DFT results

| Formula | Space group | Method | Result | experiment |
|---|---|---|---|---|
| monoclinic ZrO2 | P21/c | r2SCAN | mean linear thermal expansion (100 K) 2.0 ppm/K; mean linear thermal expansion (200 K) 4.7 ppm/K; mean linear thermal expansion (300 K) 6.1 ppm/K; mean linear thermal expansion (400 K) 6.8 ppm/K; mean linear thermal expansion (500 K) 7.1 ppm/K; mean linear thermal expansion (700 K) 7.5 ppm/K | linear thermal expansion coefficient 7.7 10⁻⁶/K (monoclinic) |
| delafossite AgRhO2 | R-3m | r2SCAN | mean linear thermal expansion (100 K) 2.6 ppm/K; mean linear thermal expansion (200 K) 4.9 ppm/K; mean linear thermal expansion (300 K) 6.3 ppm/K; mean linear thermal expansion (400 K) 7.0 ppm/K; mean linear thermal expansion (500 K) 7.4 ppm/K; mean linear thermal expansion (700 K) 7.8 ppm/K | - |
| eta-carbide-type Ti$_4$Cu$_2$O | - | r2SCAN | mean linear thermal expansion (1000 K) 9.9 ppm/K; mean linear thermal expansion (1300 K) 10.0 ppm/K | - |
| Hf5Ge3 | P63/mcm | r2SCAN | mean linear thermal expansion (100 K) 5.7 ppm/K; mean linear thermal expansion (200 K) 7.4 ppm/K; mean linear thermal expansion (300 K) 7.8 ppm/K; mean linear thermal expansion (400 K) 8.0 ppm/K; mean linear thermal expansion (500 K) 8.1 ppm/K; mean linear thermal expansion (700 K) 8.2 ppm/K | - |
| orthorhombic Ti$_3$GeO$_8$ | C222 | r2SCAN | mean linear thermal expansion (200 K) 3.4 ppm/K; mean linear thermal expansion (300 K) 4.8 ppm/K; mean linear thermal expansion (400 K) 5.6 ppm/K; mean linear thermal expansion (500 K) 6.0 ppm/K; mean linear thermal expansion (700 K) 6.5 ppm/K; mean linear thermal expansion (1000 K) 6.8 ppm/K | - |
| gadolinium orthoaluminate perovskite | - | r2SCAN | mean linear thermal expansion (1000 K) 8.9 ppm/K; mean linear thermal expansion (1300 K) 9.0 ppm/K | - |
| L12 TaIr3 | Pm-3m | r2SCAN | mean linear thermal expansion (100 K) 4.3 ppm/K; mean linear thermal expansion (200 K) 5.7 ppm/K; mean linear thermal expansion (300 K) 6.0 ppm/K; mean linear thermal expansion (400 K) 6.2 ppm/K; mean linear thermal expansion (500 K) 6.2 ppm/K; mean linear thermal expansion (700 K) 6.3 ppm/K | - |
| 3R-calcium disilicide | - | r2SCAN | mean linear thermal expansion (1000 K) 10.3 ppm/K; mean linear thermal expansion (1300 K) 10.3 ppm/K | - |